Computed values

According to HSE06 hybrid DFT, BiSbSe3 [P21/m] has a theoretical band gap of 0.9 eV.

According to r2SCAN meta-GGA, Mo5Rh3Ni2 [Cm] (at 10 GPa) has a theoretical band gap of 0.0 eV.

At the DFT (PBEsol) level, Al6 Co4 Ni1 Rh1 [Imm2, no. 44] ([001] axis strained by +1%, remaining dimensions unchanged) shows a theoretical band gap of 0.0 eV.

According to HSE06 hybrid DFT, F6 Na1 Ta1 [Fm-3m, no. 225] (+3% equibiaxial strain in (111), other strain components zero) has a theoretical band gap of 8.6 eV.

According to HSE06 hybrid DFT, Mo1 O3 [Cmcm, no. 63] has a theoretical band gap of 1.1 eV. In the lab, Mo1 O3 (Pnma) shows a band gap of 2.9 eV (direct).

According to HSE06 hybrid DFT, Au7 Ge1 [Fm-3m, no. 225] has a theoretical band gap of 0.0 eV.

At the rMS-RPBEl level, Al5 Co1 Cu2 Ni1 Ru1 [Amm2, no. 38] (under uniaxial strain of -1.2% in the [001] direction) shows a theoretical band gap of 0.0 eV.

According to HSE06 hybrid DFT, Nb1 Pd1 Si1 [Pnma, no. 62] (+2.4% (010) biaxial strain) has a theoretical band gap of 0.0 eV.

According to PBEsol+DMFT, Ni7 Si1 [Fm-3m, no. 225] (under uniaxial strain of -1.2% in the [111] direction) has a theoretical band gap of 0.0 eV.

At the HSE06 hybrid DFT level, Au2 Ca1 Ga2 Sr1 [P-3m1, no. 164] (under uniaxial strain of -2% in the [0001] direction) shows a theoretical band gap of 0.0 eV.

According to DFT-LDA, Mg1 Se8 W5 [F-43m, no. 216] has a theoretical band gap of 0.0 eV.

According to GW (G0W0@HSE06), Ba2BiSbO6 [R-3] (+0.5% biaxial strain in the (0001) plane) has a theoretical band gap of 3.4 eV.